Simulation summary

orthorhombic BaCaO6Pt2 (space group Amm2, orthorhombic); DFT-LDA; orientationally averaged effective hole mass (harmonic average): 1.890 m_e
cubic Ba4OTe3 (space group Pm-3m, cubic); r2SCAN meta-GGA; orientationally averaged effective hole mass (harmonic average): 1.385 m_e
rhombohedral As2BaO11V2 (space group R-3m, rhombohedral); r2SCAN+D3(BJ) (remark: doubtful); orientationally averaged effective hole mass (harmonic average): 1.574 m_e
monoclinic Cu2HgS3SeSi (space group Cm, monoclinic); GAM (remark: doubtful); orientationally averaged effective hole mass (harmonic average): 0.853 m_e
rhombohedral AlO3Sc (space group R3c, rhombohedral); DFT (PBEsol); orientationally averaged effective hole mass (harmonic average): 1.088 m_e; polycrystalline shear modulus in the Voigt-Reuss-Hill approximation: 103.4 GPa; VRH-averaged elastic modulus E: 262.6 GPa; single-crystal elastic constant C11: 383.6 GPa; single-crystal elastic constant C12: 178.1 GPa; vs experiment: AlO3Sc (perovskite, Pnma): shear modulus = 140 GPa (isotropic aggregate)
FrKBrCl (space group P2/m); r2SCAN+D3(BJ) (remark: doubtful); orientationally averaged effective hole mass (harmonic average): 1.502 m_e
tetragonal AgCuMgSe4Si (space group I-4, tetragonal); r2SCAN+D3(BJ)-ATM; orientationally averaged effective hole mass (harmonic average): 0.430 m_e
triclinic O10Ta3V (space group P1, triclinic); r2SCAN meta-GGA; orientationally averaged effective hole mass (harmonic average): 4.023 m_e; ω_max(Γ) of the simulation cell: 961.3 1/cm; mixing energy relative to Ta2O5 and V2O5 in the C2/c structure: 18.25 meV/atom
triclinic Ag2AsO6P (space group P-1, triclinic); AM05 (remark: doubtful); orientationally averaged effective hole mass (harmonic average): 2.039 m_e
In4AlP5 (space group Imm2); r2SCAN meta-GGA; orientationally averaged effective hole mass (harmonic average): 0.236 m_e; ω_max(Γ) of the simulation cell: 416.7 1/cm
orthorhombic As2BiMg4O12Sb (space group Amm2, orthorhombic); r2SCAN+D4; orientationally averaged effective hole mass (harmonic average): 3.076 m_e; ω_max(Γ) of the simulation cell: 964.5 1/cm
tetragonal AgGaGeO4 (space group I-4, tetragonal); r2SCAN meta-GGA (remark: doubtful); orientationally averaged effective hole mass (harmonic average): 3.274 m_e
monoclinic HgLi2S3SeSi (space group Cm, monoclinic); r2SCAN meta-GGA (remark: doubtful); orientationally averaged effective hole mass (harmonic average): 1.410 m_e
trigonal CaGeO6Se (space group P312, trigonal); DFT-LDA (remark: doubtful); orientationally averaged effective hole mass (harmonic average): 5.605 m_e
InScAl3N5 (space group R3m); DFT (PBEsol); orientationally averaged effective hole mass (harmonic average): 0.762 m_e; polycrystalline shear modulus in the Voigt-Reuss-Hill approximation: 65.30 GPa; VRH-averaged elastic modulus E: 173.7 GPa; single-crystal elastic constant C11: 291.4 GPa; single-crystal elastic constant C12: 113.1 GPa
Sr2AsBr (space group R-3m); DFT-LDA; orientationally averaged effective hole mass (harmonic average): 0.519 m_e
Ca2ZnO3 (space group Immm); DFT-LDA; orientationally averaged effective hole mass (harmonic average): 1.698 m_e
orthorhombic Al3Ga2N4P (space group Imm2, orthorhombic); r2SCAN meta-GGA (remark: doubtful); orientationally averaged effective hole mass (harmonic average): 0.392 m_e
Mg2HgZn3S6 (space group P3m1); r2SCAN meta-GGA; orientationally averaged effective hole mass (harmonic average): 0.568 m_e
rhombohedral CsNbO3 (space group R3m, rhombohedral); DFT-LDA (remark: doubtful); orientationally averaged effective hole mass (harmonic average): 1.684 m_e
tetragonal Cs2KRbS2 (space group P-4m2, tetragonal); DFT (PBEsol) (remark: doubtful); orientationally averaged effective hole mass (harmonic average): 2.112 m_e
monoclinic Br4Cs3Fr2H (space group Cm, monoclinic); DFT (PBEsol) (remark: doubtful); orientationally averaged effective hole mass (harmonic average): 2.363 m_e
trigonal F6HfInNa (space group P312, trigonal); DFT-LDA (remark: doubtful: it relaxed to a cell whose proportions differ from the given one's by over 8%); orientationally averaged effective hole mass (harmonic average): 1.732 m_e
SrCuAgSnSSe3 (space group P1); r2SCAN meta-GGA; orientationally averaged effective hole mass (harmonic average): 0.747 m_e
LaAgCdSb2 (space group P3m1); optB88-vdW (remark: doubtful: the gap is so narrow that the bands may be inverted); orientationally averaged effective hole mass (harmonic average): 0.109 m_e
hexagonal CaOSrTe (space group P6_3mc, hexagonal); vdW-DF2; orientationally averaged effective hole mass (harmonic average): 0.818 m_e; polycrystalline shear modulus in the Voigt-Reuss-Hill approximation: 17.40 GPa; VRH-averaged elastic modulus E: 45.37 GPa; single-crystal elastic constant C11: 55.31 GPa; single-crystal elastic constant C12: 27.34 GPa
AlB4N5 (space group I-4); rSCAN; orientationally averaged effective hole mass (harmonic average): 0.582 m_e
cubic HfK2O6Te (space group Fm-3m, cubic); DFT (PBEsol) (remark: doubtful); orientationally averaged effective hole mass (harmonic average): 1.407 m_e
SrGeN2O8 (space group C2/m); HSE06 hybrid DFT (remark: doubtful); orientationally averaged effective hole mass (harmonic average): 1.544 m_e
monoclinic PbSSnTe (space group C2/m, monoclinic); HSE06 hybrid DFT (remark: doubtful); orientationally averaged effective hole mass (harmonic average): 0.088 m_e
monoclinic GeO8Si2Sn (space group P2/m, monoclinic); N12; orientationally averaged effective hole mass (harmonic average): 1.427 m_e
monoclinic ordered InP0.5As0.5 (space group C2/m, monoclinic); TM; orientationally averaged effective hole mass (harmonic average): 0.104 m_e